DFT results

ωB97M-V//ωB97X-D3(BJ) gives the gas-phase dissociative electron attachment e⁻ + CF3CF2CHF2 → n-C3F7⁻ + H (parent molecule: 1,1,1,2,2,3,3-heptafluoropropane) (remark: not checked against measurements) a thermochemical threshold energy at 0 K of 2.30 eV.
ωB97X-D3(BJ) gives the transition state of the gas-phase ligand exchange WH2Cp2 + AlCl3 → WH2CpCl + AlCpCl2 (singlet path, step 1 of 2) a magnitude of the imaginary frequency of 190 cm-1 and a total Hirshfeld charge on the first reactant's atoms of 0.38 e.
r²SCAN+rVV10//rev-vdW-DF2 predicts that solid Cu(C9H27Si4)(C5H8N2) (C9H27Si4 has SMILES C[Si](C)(C)[Si-]([Si](C)(C)C)[Si](C)(C)C, C5H8N2 has SMILES Cn1[c-][n+](C)cc1) (molecular crystal, space group C2/c, 4 formula units per primitive cell) (remark: the same calculation in rev-vdW-DF2 missed its lab check on differences between like compounds) has a static sublimation energy (no vibrations) of 142.8 kJ/mol and a sublimation enthalpy at 298 K (estimated as the static energy minus 2RT) of 137.9 kJ/mol.
r²SCAN-D4//ωB97X-D3(BJ) predicts that the gas-phase dissociative ionization e⁻ + Mo(NtBu)2(NH2)2 → Mo(NtBu)2(NH2) + NH2⁺ + 2 e⁻ (remark: not checked against measurements) has a thermochemical threshold energy at 0 K of 14.62 eV.
rev-vdW-DF2 predicts that free-standing 2H-WS<sub>2</sub> ML with Zr at one W site and an H atom adsorbed beside it (remark: the same atoms are lower as another defect; not checked against measurements) has a formation energy when neutral (from hcp Zr, H2 gas and bcc W) of -0.07 eV.
HSE06 gives the titanium interstitial in beta-MoSi<sub>2</sub> in P6<sub>2</sub>22, #180 (remark: an unsure finite-size correction; a lower state may be missing; less sure for a partly filled d or f shell; a charge may not be stable; this method missed its lab check) a transition level above valence band (+2/0) of 0.11 eV and a transition level below conduction band (+2/0) of 0.42 eV.
r²SCAN gives Pca2₁ ZrO<sub>2</sub> with 3.12% Sr on cation sites, compensated by vacancies on 1.56% of O sites (clamped to the polar phase's (111) plane at -3% biaxial strain, in its own lowest orientation, one quasi-random Zr31SrO63 cell) (remark: not checked against measurements) a shortest edge of the pseudocubic cell of 5.040 Å, a middle edge of the pseudocubic cell of 5.064 Å and a longest edge of the pseudocubic cell of 5.230 Å.
rev-vdW-DF2 gives (CH<sub>3</sub>)<sub>3</sub>CNH<sub>2</sub>* on NH-precovered Rh(111), 7.9 NH nm⁻² (1.01 nm² cell) (remark: this method missed its lab check on clean surfaces; it binds differently on the clean surface) a change in adsorption energy from the clean surface (positive if weaker) of 0.88 eV.
r²SCAN-D4//ωB97X-D3(BJ) predicts that the OH⁺ + CoCl + 2e⁻ fragmentation channel of gas-phase CoCl(OH) under electron impact (remark: not checked against measurements) has a thermochemical threshold energy at 0 K of 17.17 eV.
PBEsol ΔSCF on HSE06 geometries predicts that an O atom (bonded to 2 Si at 1.62 Å with an angle of 152°; 2.0 Å from the defect's centre; 0.1 Å into the amorphous SiO2 from the interface) at a Si dangling bond (backed by two Si and one O) with added F (charge 0; 0.2 Å into the Si from the interface) in a stack of atomistic model 3 of SiO<sub>2</sub> on the (001) surface of silicon (remark: atoms' shifts narrowly missed their lab check; one small model of the interface) has a core-level O 1s binding-energy shift (relative to the same atom without the defect) of 0.19 eV, an initial-state part of the O 1s shift (relative to the same atom without the defect) of 0.17 eV and a final-state (screening) part of the O 1s shift (relative to the same atom without the defect) of 0.02 eV.
HSE06 on r²SCAN geometries gives an O atom (bonded to 2 In and 1 Zn at 1.87 to 2.14 Å) in In-Ga-Zn oxide (amorphous, 4:1:1 metal atomic ratio) (defect-free, quenched sample 1) (remark: such values missed their lab check; a learned potential made the glass) a quadrupole coupling C_Q of ¹⁷O of 5.30 MHz.
r²SCAN gives Si_ad on Ir/Si-terminated IrSi(010) (MnP prototype) (ideal cut) (remark: this method missed its lab check on pure metals' adatoms; the perfect crystal would probably distort at 0 K; this ideal face wouldn't be stable in equilibrium; the crystal distorts easily, so it may depend on the cell; may not be converged with the cell's size) an activation energy of diffusion, formation plus migration (along [100], stoichiometric crystal at 300 °C) of 1.58 eV and an activation energy of diffusion, formation plus migration (across [100], stoichiometric crystal at 300 °C) of 1.87 eV.
r²SCAN-D4//ωB97X-D3(BJ) gives the gas-phase electron-impact dissociative ionization HOCO + e⁻ → O⁺ + C(OH) + 2e⁻ (parent molecule: hydroxyformyl radical) (remark: not checked against measurements) a thermochemical threshold energy at 0 K of 20.47 eV.
r²SCAN+rVV10 with HSE06 band edges predicts that a hydrogen substitutional on tellurium in ZnTe in F-43m, #216 (remark: this method missed its lab check) has a highest stable charge of 1 e and a lowest stable charge of -2 e.
ωB97M(2)//PBE0-D3(BJ) predicts that the gas-phase reaction MoF3 → MoF2 + F has a bond dissociation enthalpy at 298 K of 527.7 kJ/mol.
harmonic transition-state theory on optB88-vdW//rev-vdW-DF2 gives the reaction Sc(Cp)* → Sc* + (Cp)* on Al/Sc-terminated Al3Sc(111) (remark: the same calculation in rev-vdW-DF2 missed its lab check on barriers; a much lower path may exist; DFT didn't follow the whole path) a log10 of the forward rate constant in s⁻¹ (200 °C) of -7.0, a log10 of the forward rate constant in s⁻¹ (300 °C) of -3.6, a log10 of the forward rate constant in s⁻¹ (400 °C) of -1.2 and a log10 of the backward rate constant in s⁻¹ (300 °C, per site at unit coverages) of 7.5.
ωB97M-V/SMD//B3LYP-D4 gives the Si-N acid hydrolysis step in wet etching of H-rich nitride or polysilazane by aqueous H<sub>3</sub>O⁺ (cluster model SiH<sub>3</sub>-NHSiH<sub>3</sub>) (3 further explicit waters, etchant at 1 mol/L, associative path) (remark: this method missed its lab check; rough, as its top isn't a saddle; ωB97M-V's Si-N barriers are far below those from measured etch rates) a gas-phase electronic part of the Gibbs energy barrier at 25 °C of -61.0 kJ/mol, a continuum solvation part of the Gibbs energy barrier at 25 °C of 47.1 kJ/mol, a zero-point part of the Gibbs energy barrier at 25 °C of 7.3 kJ/mol, a thermal enthalpy part of the Gibbs energy barrier at 25 °C of 1.3 kJ/mol and an entropic (-TΔS) part of the Gibbs energy barrier at 25 °C of 44.1 kJ/mol.
LAK + a wind-force scattering model predicts that the exchange of a solute Rh atom with a neighboring Ir vacancy in Ir in Fm-3m, #225 (2.72 Å jump with fractional vector 0, 0.5, 0.5) (remark: the same calculation in r2SCAN missed its lab check; the calculated sign isn't robust; its sign is often wrong in transition metals) has an electron-wind coefficient K, the wind's effective charge times the resistivity (negative if pushed along the electron flow) (current along the jump) of -5 μΩ cm.
PBE0-D3(BJ) gives the gas-phase reaction Rh(EtCp)(chd) → Rh(cyclo[CH2CHCHCHCHCH]) + cyclo[C(CH2CH3)CHCH2CHCH] (chd: 1,3-cyclohexadiene) (remark: a bond opens before this saddle, over an unknown barrier) a magnitude of the transition state's imaginary frequency of 1414 cm-1, a C-H distance in the transition state (breaking bond) of 1.426 Å, a Rh-C distance in the transition state (breaking bond) of 3.015 Å and a C-H distance in the transition state (forming bond) of 1.343 Å.
r²SCAN with spin–orbit coupling predicts that MgPd<sub>5</sub>P in P4/mmm, #123 (remark: not checked against measurements) has a Fermi surface area summed over both spins of 16.6 Å⁻², a mean Fermi velocity of 6.51 ×10⁵ m/s and a density of states at the Fermi level of 0.255 states/(eV atom).
r²SCAN+rVV10 gives Ti_W point defect in suspended monolayer 2H-WSe<sub>2</sub> (remark: a lower bound, as the guest's own compounds aren't counted; not checked against measurements) a formation energy when neutral (W-rich, with Ti from hcp Ti) of -0.89 eV and a formation energy when neutral (Se-rich, with Ti from hcp Ti) of -2.51 eV.
GGA-PBEsol predicts that a niobium substitutional on nickel in MnP-type NiSi (remark: not checked against measurements) has a change in formation energy at a hydrostatic volume change of -1.5% of 202 meV, a change in formation energy at a hydrostatic volume change of +1.5% of -195 meV, a change in formation energy at -2% biaxial strain in the (001) plane of 158 meV, a change in formation energy at +2% biaxial strain in the (001) plane of -218 meV, a change in formation energy at -1% strain under uniaxial stress along [100] of 64 meV and a change in formation energy at +1% strain under uniaxial stress along [100] of -66 meV.
r²SCAN with semicore states gives an In atom (bonded to 5 O at 2.08 to 2.26 Å) in amorphous indium-gallium oxide (1:5 In:Ga) (defect-free, quenched sample 1) (remark: such values missed their lab check, which had only other elements; a learned potential made the glass) a quadrupole coupling C_Q of ¹¹⁵In of -325 MHz.
HSE06 on r²SCAN geometries gives an O atom (bonded to 2 In, 1 Ga and 1 Zn; 2.19 Å from the defect) at interstitial H (charge +1; as a hydroxyl; nearest metals Zn at 2.3 Å, In at 2.4 Å, In at 2.5 Å, Zn at 2.6 Å and In at 3.0 Å) in In-Ga-Zn oxide (amorphous, 5:1:6 metal atomic ratio) (remark: such values missed their lab check; a learned potential made the glass) a quadrupole coupling C_Q of ¹⁷O of -2.79 MHz.
r²SCAN+rVV10 gives the band of the twist of CH2 bonded to C and Si (mixed with the rock of CH3 bonded to C; the higher in wavenumber of 2 such; one mode per cell) at the reacting site after the step N-H* + Si(nPr)Cl3 → N-Si(nPr)Cl2* + HCl on β-Si<sub>3</sub>N<sub>4</sub>(0001) with 6.0 NH<sub>2</sub>/nm² and 6.0 NH/nm² (1.5 nm² cell) (remark: the product may have lower forms) a share of the named motion in the band of 35 %.
rev-vdW-DF2 predicts that pseudomorphic Pt/Pd(110) (remark: the same calculation in r2SCAN+rVV10 missed its lab check on wetting) has an energy per atom to add monolayer 1 from the unstrained bulk metal (negative if it wets) of 0.19 eV, an energy per atom to add monolayer 2 from the unstrained bulk metal of -0.07 eV, an energy per atom to add monolayer 3 from the unstrained bulk metal of 0.00 eV, a change in surface energy from the first monolayer, against the bulk metal of 0.28 J/m² and an energy per atom to bury the first monolayer under the substrate's top layer of -0.29 eV.
r²SCAN+rVV10 gives the reaction Hf(NMe2)4 → C8H23HfN4* + H* (by C-H scission; Hf(NMe2)4 = tetrakis(dimethylamido)hafnium) at a full inhibitor layer of benzaldehyde (bound by benzaldehyde → C7H5O* + ½ H2; 2.0 per nm²) on bare tungsten(110) (1.48 nm² cell) a reacting C-H distance at the transition state of 1.44 Å, a reacting H-W distance at the transition state of 2.78 Å and a reacting C-W distance at the transition state of 3.78 Å.
HSE06 gives the copper interstitial in beta-Ga<sub>2</sub>O<sub>3</sub> in C2/m, #12 (in the lowest form on its migration path) (remark: a rival form or path lies close; the supercell may bias an open shell's anisotropy; not checked against measurements) a lowest principal value of the elastic dipole (positive if it expands the crystal) (charge +2, Fermi level at the valence band top) of 6.2 eV, a middle principal value of the elastic dipole (positive if it expands the crystal) (charge +2, Fermi level at the valence band top) of 14.4 eV and a highest principal value of the elastic dipole (positive if it expands the crystal) (charge +2, Fermi level at the valence band top) of 22.8 eV.
r²SCAN on r²SCAN+rVV10 geometries predicts that a Cl atom (in Cl3OW; bonded to W, and to Ru of the surface) of reacted WOCl4 (split into Cl3OW (on Al and Ru) and Cl (on Al and Ru)) on bare, unpassivated (110) RuAl (coverage 1.00 per nm²) (remark: other products may be lower) has a Bader charge of Cl (ground state) of -0.48 e, a Bader charge of Cl (with the core hole, counting its charge) of -0.01 e and an adsorbate's gain of Bader electrons with the core hole (which overstates the charge transfer) of 0.72.
ωB97M-V without VV10//ωB97X-D3(BJ) gives gaseous AsF4 (name: arsenic tetrafluoride) a dipole moment of 1.40 D.
HSE06 ΔSCF on r²SCAN+rVV10 geometries predicts that an F atom (bonded to Zn of the surface; accepting 2 H bonds from O) of reacted HF (split into F (on Zn) and H (on O)) on hydroxylated wurtzite ZnO(0001) surface with 5.6 OH per nm² in bridge sites (coverage 0.92 per nm²) (remark: not checked against measurements; the slab has an unscreened polarization field; other products may be lower) has a core-level F 1s binding-energy shift (relative to F bonded to H in gaseous HF) of -7.58 eV.
r²SCAN+rVV10 gives the band of the rock of SiH2 bonded to two O (mixed with the bend of OH bonded to Si; one mode per cell) at the reacting site after the step O-SiH3* + H2O → O-SiH2(OH)* + H2 (earlier: SiH3(NiPr2) binds at O-H and loses NiPr2 as HNiPr2) on α-cristobalite SiO2(101) with 4.9 single silanols per nm² (1.6 nm² cell) (remark: such values missed their lab check in r2SCAN+rVV10; the product may have lower forms) a harmonic wavenumber of 657 cm-1 and a harmonic wavenumber with D in place of H of 495 cm-1.